Simulation summary

reaction FeCl2(CO)3(g) + e⁻ → FeCl(CO)3(g) + Cl⁻(g) by PBE0-D3(BJ)//ωB97X-D3(BJ) (remark: not checked against measurements; a ground state's spin is unsure) → thermochemical threshold energy at 0 K -0.80 eV
electron-induced heterolytic cleavage CFBr2 → CBr2⁺ + F⁻ in the gas phase by ωB97M-V//ωB97X-D3(BJ) (remark: not checked against measurements) → thermochemical threshold energy at 0 K 9.71 eV
the gas-phase dissociative ionization e⁻ + CoCl2(NMe3) → CoCl(NMe3)⁺ + Cl + 2 e⁻ by B2GP-PLYP-D3(BJ)//ωB97X-D3(BJ) (remark: not checked against measurements) → thermochemical threshold energy at 0 K 10.65 eV
process TaO(g) + e⁻ → Ta⁺(g) + O(g) + 2e⁻ by B2GP-PLYP-D3(BJ)//ωB97X-D3(BJ) (remark: not checked against measurements; an atom's spin-orbit lowering may be too small) → thermochemical threshold energy at 0 K 15.67 eV
the gas-phase dissociative electron attachment e⁻ + CFI2 → CFI⁻ + I by PBE0-D3(BJ)//ωB97X-D3(BJ) (remark: not checked against measurements) → thermochemical threshold energy at 0 K -0.01 eV
the gas-phase ion-pair formation e⁻ + Ru(allyl)2 → Ru(allyl)⁺ + allyl⁻ + e⁻ by B2GP-PLYP-D3(BJ)//ωB97X-D3(BJ) (remark: not checked against measurements; a ground state's spin is unsure) → thermochemical threshold energy at 0 K 9.50 eV
gas-phase electron-impact dissociative ionization e + CF3CH=CHF → H⁺ + CF3CCHF + 2e, parent molecule: (E)-1,3,3,3-tetrafluoropropene by r2SCAN-D4//ωB97X-D3(BJ) → thermochemical threshold energy at 0 K 18.36 eV
the gas-phase ion-pair formation e⁻ + GaH3(PH3) → GaH3⁻ + PH3⁺ + e⁻ by r2SCAN-D4//ωB97X-D3(BJ) (remark: not checked against measurements) → thermochemical threshold energy at 0 K 9.79 eV